Computed values

HfSbTe in No. 71, (100) face, thickness t = 9.6 Å / GGA-PBEsol / work function φ 4.2 eV
Ge₄IrRh in No. 141, (110) face, thickness t = 4.2 Å / PET-OMAD-S (machine-learned potential) / surface formation energy 1.1 J/m^2
At₂Cl₂Cs₂Sn in No. 139 / HSE / calculated direct band gap 2.122 eV / orientationally averaged effective hole mass (harmonic average) 0.342 m0
Ga₃InS₄ in No. 8 / r²SCAN+D3(BJ) / calculated electronic band gap 1.6 eV
Zr6ZnSb2 in P-62m / HSE / calculated electronic band gap 0.0 eV
F₆Mn₂Sn in No. 162, (112̄0) face, thickness t = 11.1 Å / HSE / magnetization M 1.1 μ_B/atom
Ag₃C₆K₂Rb in No. 12 / r²SCAN / mean K–neighbor distance (8 nearest neighbors) 3.113 Å / mean Rb–neighbor distance (8 nearest neighbors) 3.170 Å
Al₂FeRh₃ in No. 123, (101) face, thickness t = 8.4 Å / r²SCAN / surface formation energy 2.5 J/m^2
BaBrPSr in No. 160 / r²SCAN / V/N 35 Å³ per atom
HfScSn in No. 129, (100) face, thickness t = 8.4 Å / HSE (remark: doubtful: it includes the strain energy of another functional's geometry) / surface formation energy 1.7 J/m^2
AlC₂Ta₃ MAX phase, Hf replacing Ta (Hf_Ta) (3-fold site), 1 of 24 replaced / HSE / energy of substitution -0.2 eV
InPt₂Sr₂ in No. 15, (100) face, thickness t = 5.0 Å / AM05 (remark: doubtful) / electronic density of states near the Fermi level (within about 0.2 eV) 0.571 states/eV per atom
In₂STe, two-dimensional (2D) nanosheet / HSE (remark: doubtful) / conduction band minimum below the vacuum level 4.5 eV
In5Al3Sb8 in Pm, neutral Sb vacancy (site 5 of 8), 32-atom cell / r²SCAN / mean outward displacement of first-shell atoms from the defect site -0.235 Å / largest displacement magnitude among host-lattice atoms 0.844 Å
CORb in No. 69 / HSE / density ρ 3.308 g/cm³ / mean nearest-neighbor separation 1.777 Å / mean Rb–neighbor distance (9 nearest neighbors) 3.041 Å
Mg3Y3IrCuZn in P3 / HISS / electronic density of states near the Fermi level (within about 0.4 eV) 0.644 states/eV per atom
Mo₆Nb₂W₃ in No. 12, (100) face, thickness t = 14.2 Å / r²SCAN / mean nearest-neighbor separation 2.642 Å / slab thickness between the outermost nuclei 12.66 Å / minimum interatomic distance 2.495 Å
MoS₈TiV₂ in No. 25, Cd replacing vanadium (Cd_V) (site 2 of 2), 1 of 4 replaced / PET-OMat-S (machine-learned potential) (remark: doubtful: it includes the strain energy of another functional's geometry) / energy of substitution 4.8 eV
CuNi₂Ru in No. 187, (112̄0) face, thickness t = 5.1 Å / GGA-PBEsol / surface formation energy 2.7 J/m^2
Ge₄Ir₂Ni in No. 12, (001) face, thickness t = 11.1 Å / HISS (remark: doubtful: it includes the strain energy of another functional's geometry) / surface formation energy 1.6 J/m^2
RuPt4Al2 in I4mm / r²SCAN / lattice constant a 2.775 Å / lattice parameter c 27.02 Å / density ρ 14.93 g/cm³ / mean nearest-neighbor separation 2.645 Å / mean Pt–neighbor distance (12 nearest neighbors) 2.765 Å
HfNi₆Sb in No. 123, neutral Sb-site vacancy (V_Sb), 32-atom supercell, referenced to the pure elements / r²SCAN+rVV10 / formation energy E_f 2.6 eV
AlN₄Sc₃ in No. 59, (010) face, thickness t = 11.1 Å / PET-OMAD-S (machine-learned potential) / surface formation energy 1.2 J/m^2
FeInIrTi in No. 216 / OFR2 / electronic density of states near the Fermi level (within about 0.4 eV) 0.459 states/eV per atom